Calculated properties

Formula	Symmetry	Functional	Remark	ω_max(Γ) [cm⁻¹]
Ni₂Pd₃PtFe₂	Amm2	PET-OMat-S (machine-learned potential)	without LO-TO splitting	229
In3PAs2	Imm2	GFN1-xTB (tight binding)	without LO-TO splitting	326